Computed values

According to PBE0, monoclinic As2GaIn3PSb (space group No. 6) (remark: doubtful: it includes the strain energy of another functional's geometry) has an enthalpy of mixing ΔH_mix from the Pmm2 end members In3GaPAs3 and In3GaPSb3 of 21.30 meV atom⁻¹.